DFT results

monoclinic Ti<sub>2</sub>SiGe in C2/m, no. 12, +2% biaxial strain parallel to (001) by DFT (r2SCAN) (remark: doubtful) → ⟨v<sub>F</sub>⟩ 3.776 10⁵ m/s
ScAlN2 in P3m1, on the lattice of InAlN2 by DFT (PBE) → calculated lowest direct band-gap energy E<sub>dir</sub> 2.962 eV
tetragonal RbAgO in I4/mmm, no. 139, initially I-4m2 by WC (remark: doubtful: it includes the strain energy of another functional's geometry) → relative energy vs. the I4/mmm polymorph 0.01 meV per atom
orthorhombic FeNiB<sub>2</sub> in Amm2, no. 38, under uniaxial strain of -1.2% in the [010] direction by PET-OMat-S (machine-learned potential) → atomic volume 8 A^3/atom
Hf2CSi in Pmmn by PET-OMat-S (machine-learned potential) (remark: without LO-TO splitting) → ω<sub>max</sub>(Γ) 594 1/cm
tetragonal CsRbPb<sub>2</sub>I<sub>6</sub> in P4/mmm, no. 123 by DFT (PBEsol) → a 6.252 Å, c-axis length 12.50 Å, mass density 4.737 g/cm3, mean nearest-neighbour (NN) spacing 3.382 Å
WTa5Cr2N8 in C2/m by DFT (PBEsol) → electronic density of states near the Fermi level (within about 0.4 eV) 0.429 states/eV per atom, near-E<sub>F</sub> spin polarization -0.84 %, largest local magnetic moment (spin contribution) 0.539 μB
monoclinic Ge<sub>5</sub>SiN<sub>8</sub> in Pm, no. 6 by rev-vdW-DF2 (remark: doubtful: it includes the strain energy of another functional's geometry) → ΔH<sub>f</sub> -0.3 eV atom⁻¹